Simulation summary

With r2SCAN, we obtain for Pb3Ti2SnO9 in P4/mmm (at 3 GPa) a unit-cell parameter a of 3.974 angstrom, a c of 11.87 angstrom, a calculated density of 8.680 g/cm^3, an average nearest-neighbor distance of 2.123 angstrom, a shortest Pb–X distance (X in the first shell) of 2.763 angstrom and a longest Pb–neighbour distance in the first coordination sphere of 2.874 angstrom. Calculations on ZrSnO4 in C2 with PBEsol (remark: doubtful) yield a unit-cell parameter a of 10.28 angstrom, a b-axis length of 5.876 angstrom, a c of 10.12 angstrom, an angle between the a and c axes of the conventional cell of 91.43 ° and an avg. NN distance at the Zr site (4 neighbors) of 1.940 angstrom. Measurements on SrZrO3 (Pnma) find a = 4.101 Å (perovskite, on the paper's own axes) and a density of 5.48 g/cm³. With PBEsol, we obtain for SrZrO3 in Pnma a unit-cell parameter a of 5.816 angstrom, a b-axis length of 8.163 angstrom, a c of 5.758 angstrom, a calculated density of 5.512 g/cm^3, an average nearest-neighbor distance of 2.173 angstrom and a shortest O–X distance (X in the first shell) of 2.093 angstrom. With PBE+D3(BJ), we obtain for In3Ga5Te3Se5 in P3m1 (-0.8% biaxial strain in the (11-20) plane) a unit-cell parameter a of 3.959 angstrom, a c of 32.66 angstrom, a calculated density of 5.475 g/cm^3, an average nearest-neighbor distance of 2.583 angstrom, a shortest Se–X distance (X in the first shell) of 2.527 angstrom and a longest Se–neighbour distance in the first coordination sphere of 2.650 angstrom. With PBE, we obtain for Hg2SeTe in P-4m2 (-3% uniaxial strain along [001]) a unit-cell parameter a of 4.632 angstrom, a c of 6.245 angstrom, a calculated density of 7.533 g/cm^3, an average nearest-neighbor distance of 2.769 angstrom, a shortest Hg–X distance (X in the first shell) of 2.743 angstrom and a longest Hg–neighbour distance in the first coordination sphere of 2.845 angstrom. As measured, FeSi (P213) has a = 4.49 Å (cubic) and a density of 6.18 g/cm³. With PBEsol, we obtain for epsilon-iron monosilicide a unit-cell parameter a of 4.403 angstrom, a calculated density of 6.529 g/cm^3, an average nearest-neighbor distance of 2.257 angstrom and a minimum pair distance r_min around Fe sites of 2.257 angstrom. With PBEsol, we obtain for NaAgH2O2 in Pma2 (+2.4% biaxial strain in the (010) plane) a unit-cell parameter a of 6.387 angstrom, a b-axis length of 6.545 angstrom, a c of 3.008 angstrom, a calculated density of 4.355 g/cm^3, an average nearest-neighbor distance of 1.404 angstrom and a shortest O–X distance (X in the first shell) of 0.984 angstrom. Experimentally, unstrained LaAlO3 (E2_1 (perovskite type), Pm-3m) has a = 3.79 Å. Experimentally, unstrained LaAlO3 (pseudocubic perovskite, R-3c) has a density of 6.51 g/cm³ (single crystal, 298 K). Calculations on cubic lanthanum aluminate (-1.5% uniaxial strain along [111]) with PBEsol yield a unit-cell parameter a of 3.760 angstrom, a calculated density of 6.683 g/cm^3, an average nearest-neighbor distance of 2.033 angstrom, a shortest O–X distance (X in the first shell) of 1.880 angstrom, a longest O–neighbour distance in the first coordination sphere of 1.880 angstrom and an average Poisson strain of 0.303 %.